Calculated properties

Compound & Space group & Case & Method & Remark & Result & experiment \\
\hline
K$_{2}$ThSb$_{2}$ & P-3m1 & - & DFT (PBEsol) & - & volume 37.0 Å³/atom & - \\
Al$_{3}$GaN$_{2}$AsP & Cm & - & PET-OMat-S (machine-learned potential) & - & highest zone-centre vibration of the computed cell 520.1 cm⁻¹; energy of mixing from Al3GaN2As2 and Al3GaN2P2 in the Cmm2 structure 4.917 meV/atom & - \\
silicon disulfide & Pna2$_{1}$ & - & r2SCAN meta-GGA & - & lattice constant a 5.885 Å; lattice constant b 7.793 Å; lattice constant c 5.797 Å; density 2.304 g/cm³; mean distance to the nearest neighbour 2.129 Å & SiS2 (orthorhombic, Ibam): density 2.02 g/cm³ \\
scandium tantalate & I4$_{1}$md & same cell size and shape as IrTaO$_{4}$ & DFT (PBEsol) & without LO-TO splitting & highest zone-center phonon frequency 872 cm-1 & - \\
HfTaN & P3m1 & - & HSE06 hybrid DFT & - & formation energy -1.17 eV/atom & - \\
BaLiCuSi & R3m & on the lattice of BaPdCuSi & HISS+SOC & - & calculated band gap 0.00 eV & - \\
Lu$_{2}$CoNi$_{3}$ & R-3m & - & PET-OMat-S (machine-learned potential) & - & formation energy -0.44 eV/atom & - \\
MgVAsO$_{2}$F$_{8}$ & Cm & same cell size and shape as MgNbVO$_{2}$F$_{8}$ & rVV10 & without LO-TO splitting & highest zone-center phonon frequency 1064 cm-1 & - \\
Zr4Rh4As3P & P-43m & - & r2SCAN meta-GGA & - & mean electronic relative permittivity 15.22; long-wavelength refractive index (mean over directions) 3.902; birefringence (extraordinary less ordinary index) 0.000 & - \\
LaAgOSe & P4/nmm & - & DFT (PBEsol) & - & calculated band gap 1.20 eV & - \\
LiTlO$_{2}$ & P3m1 & - & WC & - & calculated smallest direct gap 1.051 eV & - \\
BaCa2O3 & Immm & - & r2SCAN meta-GGA & doubtful & hole mass (harmonic mean over directions) 0.868 m_e & - \\
SnPbSi & Imm2 & same cell size and shape as SnGeSi & r2SCAN meta-GGA & without LO-TO splitting & highest zone-center phonon frequency 489 cm-1 & - \\
Mg$_{3}$Zn$_{3}$GeO$_{8}$ & C2/m & - & DD-RSH-CAM & - & calculated smallest direct gap 5.941 eV & - \\
ordered Cd$_{0.25}$Mg$_{0.75}$Se$_{0.25}$Te$_{0.75}$ & P3m1 & - & PET-MAD-S 1.6 (machine-learned potential) & - & elastic constant C44 8.67 GPa; Poisson's ratio (Hill average) 0.369; longitudinal speed of sound in a polycrystal 3.564 km/s; transverse speed of sound in a polycrystal 1.625 km/s; elastic Debye temperature 171.4 K & - \\
CsRbSn2Br6 & R32 & - & r2SCAN meta-GGA & doubtful: the cell and its end members may not have kept one structure & energy of mixing from CsSnBr3 and RbSnBr3 in the R-3c structure 1.608 meV/atom & - \\